First-principles data

GGA-PBEsol gives orthorhombic CaAgGe2(001) surface (Pnma, no. 62) (11.1 Å thin film) a work function Φ of 4.0 eV.
HSE predicts that tetragonal MoCu5(110) surface (P4/mmm, no. 123) (5.4 Å thin film) has a work function Φ of 4.3 eV.
HSE gives the (001) surface of ScMnSi (P4/nmm) (13.3 Å film) a work function Φ of 3.1 eV.
HSE gives monoclinic AuSn3Sb(010) surface (P2_1/c, no. 14) (4.5 Å thin film) a work function Φ of 4.4 eV.
DFT-LDA predicts that tetragonal LaZrPd2(110) surface (P4/mmm, no. 123) (9.5 Å thin film) has a work function Φ of 3.3 eV.
DFT-LDA predicts that the (010) surface of ScZrZn2 (Cmcm) (4.7 Å film) has a work function Φ of 3.7 eV.
WC gives a (101) slab of Nb4CrSi3 (~9 Å thick, outermost Nb replaced by Ta) a work function Φ of 4.1 eV.
HSE03+SOC predicts that the (110) surface of WMoAl2 (P4mm) (11.4 Å film) has a work function Φ of 4.6 eV.
HSEsol gives the (100) surface of Pt4Ni5 (I4/mmm) (3.9 Å film) (remark: doubtful: the cells may be in different spin or electronic states, so their differences needn't come from the stated change) a work function Φ of 4.4 eV.
GGA-PBEsol gives the (110) surface of Ta5Mo4Co (P4/mmm) (6.8 Å film) a work function Φ of 4.8 eV.
r²SCAN gives a (101) slab of Ti2WSi2 (around 11 Å in thickness, indices relative to the ordered structure's axes, outermost Ti exchanged for Hf) a work function Φ of 3.7 eV.
r²SCAN gives tetragonal Ba2TaO4(001) surface (I4/mmm, no. 139) (19.9 Å thin film) a work function Φ of 2.7 eV.
HSE predicts that rhombohedral PtAg3(11-20) surface (R-3m, no. 166) (5.6 Å thin film) has a work function Φ of 4.2 eV.
GGA-PBEsol predicts that neutral tantalum on the cobalt site in a sheet of PdCo2Ta4Se12 (38-atom host supercell) (remark: doubtful) has a work function Φ of 4.9 eV.
GGA-PBEsol predicts that tetragonal SrZnIn2Sn(100) surface (I4mm, no. 107) (4.7 Å thin film) has a work function Φ of 4.0 eV.
r2SCAN+rVV10 gives a (110) slab of TiRu (~9 Å thick, outermost Ti replaced by Fe) a work function Φ of 4.6 eV.
HSE predicts that orthorhombic Y3RhPd2InSn2(110) surface (Amm2, no. 38) (7.1 Å thin film) has a work function Φ of 3.5 eV.
vdW-DF-cx gives the (10-11) surface of AlB2-type HfB2 (P6/mmm) (19.2 Å film) a work function Φ of 4.4 eV. Experimentally, HfB2 (P6/mmm) has a work function of 3.83 eV.
HSE predicts that monoclinic La3Rh2In3(010) surface (C2/m, no. 12) (11.9 Å thin film) has a work function Φ of 3.4 eV.
GGA-PBEsol predicts that tetragonal Sc2CoSi2(100) surface (P4/mbm, no. 127) (12.2 Å thin film) has a work function Φ of 3.6 eV.
GGA-PBEsol predicts that a (0001) slab of Y3Co2 (~12 Å thick, outermost Y replaced by La) has a work function Φ of 2.3 eV.
r²SCAN predicts that cubic ScZrRh2(110) surface (Fm-3m, no. 225) (4.6 Å thin film) (remark: doubtful) has a work function Φ of 3.8 eV.
HSE predicts that tetragonal Sr4Ca3(110) surface (I4/mmm, no. 139) (9.7 Å thin film) has a work function Φ of 2.6 eV.
r²SCAN predicts that the (100) surface of Ti2NiZn5 (I4/mmm) (5.7 Å film) has a work function Φ of 4.3 eV.